Computed values

amorphous InGaZnO4 quenched at 3 K/ps, Zn atom (with a share of the trapped electrons; neighbours O at 1.95, 1.97 and 2.02 Å; nearest metal Ga at 2.54 Å; 1.49 Å from the defect) at an O vacancy (charge 0; the missing O was bonded to 1 In, 1 Ga and 2 Zn; nearest metals Ga at 1.5 Å, Zn at 1.5 Å, In at 2.2 Å, Zn at 2.5 Å and Zn at 3.6 Å) | LAK on r²SCAN geometries (remark: such values missed their lab check; a learned potential made the glass; the sign means little, as η is near 1) | ⁶⁷Zn C_Q: 11.2 MHz | EFG tensor asymmetry: 0.90
aqueous half-reaction [MnF4(H2O)2]⁻ + e⁻ ⇌ [MnF4]²⁻ + 2 H2O | LC-ωPBE-D3(BJ)/SMD//B3LYP-D4 with no outer waters and a literature proton hydration energy (remark: the same calculation in ωB97M-V/SMD missed its lab check; the method's mean absolute error on like measurements is 0.44 V) | E° vs SHE: 0.07 V
gas-phase dissociative ionization e⁻ + ZnCl(StBu) → ZnCl + StBu⁺ (rearranged) + 2 e⁻ | PBE0-D3(BJ)//ωB97X-D3(BJ) (remark: not checked against measurements) | thermodynamic threshold (T = 0 K): 9.62 eV
F-covered W(110) at a coverage of 14.2 F atoms/nm², starting from the clean surface, removal of one surface atom as WF4(g), 0.85 nm² cell | rev-vdW-DF2//r²SCAN+rVV10 (remark: not checked against measurements; an upper bound) | energy cost of removal at the easiest site found, with any ligands abstracted from the surface: 4.97 eV
gaseous GeBr2, name: dibromogermylene | ωB97X-D3(BJ) | center-to-ligand Ge-Br separation: 2.322 Å | ∠Br–Ge–Br: 100 degrees
amorphous SiO2 with a surface OH density of 4.1 nm⁻², band of the symmetric Si-Cl stretch of Cl bonded to Si (mixed with the motion of the slab's own bonds; skeletal bend at Si bonded to three Cl and O; one mode per cell) at the reacting site before the step O-H* + O-SiCl3* → (O)2SiCl2* + HCl (earlier: SiCl4 binds at O-H and loses Cl as HCl), 1.5 nm² cell | DFT-PBEsol (remark: not checked against measurements; one small patch, and a learned potential made the glass; less sure, as it couples to atoms that were held; rough, from few k-points) | infrared band strength per cell, summed over the two in-plane axes: 52 km/mol
orthorhombic HfO2(100) on amorphous SiO2, O atom (bonded to 2 Si at 1.58 to 1.82 Å with an angle of 89°; 2.4 Å from the defect's centre; 2.3 Å into the amorphous SiO2 from the interface) at interstitial O (charge -2; 4.1 Å into the amorphous SiO2 from the interface) in a stack | r²SCAN ΔSCF on HSE06 geometries (remark: atoms' shifts narrowly missed their lab check; one small model of the interface; atoms move off their sites; includes this model's interface dipole; not converged with the cell's size) | core-level O 1s binding-energy shift (relative to the mean line inside the orthorhombic HfO2 without the defect): -1.18 eV
the gas-phase dissociative electron attachment e⁻ + Ca(O2CH) → Ca + O2CH⁻ | PBE0-D3(BJ)//ωB97X-D3(BJ) (remark: not checked against measurements) | thermodynamic threshold (T = 0 K): 1.33 eV